Computed values

At the r2SCAN meta-GGA level, Ga3InZn4Zr8 (Immm) ((010)-plane biaxial strain: -3%) shows a largest Zr–ligand distance in the first coordination shell of 3.066 Å and a perpendicular strain ε⊥ along the (010) normal of 3.837 %. According to r2SCAN meta-GGA, InZr6Hf (Amm2) has a largest Zr–ligand distance in the first coordination shell of 3.315 Å. According to r2SCAN meta-GGA, Hf3ZrC2 (Pm) (-2% uniaxial strain along [010]) has a largest Zr–ligand distance in the first coordination shell of 2.330 Å and an average Poisson strain of 0.496 %. According to r2SCAN meta-GGA, ZrYBa2O6 (C2/m) (P = 5 GPa) has a largest Zr–ligand distance in the first coordination shell of 2.082 Å and a relative volume change of -3.724 %. At the r2SCAN meta-GGA level, Fe2Zr2Ta3 (C2/m) ((001)-plane biaxial strain: -2.4%) shows a largest Zr–ligand distance in the first coordination shell of 2.572 Å and a perpendicular strain ε⊥ along the (001) normal of 2.891 %. According to r2SCAN+D3(BJ), Ti2ZrHfTe8 (P2/m) (-1.5% [100] uniaxial strain) has a largest Zr–ligand distance in the first coordination shell of 2.878 Å and an average Poisson strain of 0.323 %. At the r2SCAN meta-GGA level, Zr4In2AlGa (Cmmm) (+1% biaxial strain in the (001) plane) shows a largest Zr–ligand distance in the first coordination shell of 3.116 Å and a perpendicular strain ε⊥ along the (001) normal of -0.585 %. According to r2SCAN+D3(BJ), PtTiZr2Se8 (P2/m) (P = 2 GPa) has a largest Zr–ligand distance in the first coordination shell of 2.678 Å and a relative volume change of -5.127 %.